Computed values

compound	symmetry	case	theory	remark	result
Y2AgGa	Amm2	-	MS-PBEl	-	enthalpy of formation -0.53 eV atom⁻¹
Al3PSb2	I-4m2	at 1.5 GPa	r2SCAN meta-GGA	-	relative change in volume ΔV/V0 -2.184 %
SrPb5Se6	No. 12	-	DFT (PBEsol)	without LO-TO splitting	highest phonon wavenumber at q = 0 (without LO–TO splitting) 146 1/cm
In3GaAl2Sb6	No. 115	-	DFT (PBEsol)	-	Debye temperature from elastic constants 227.4 K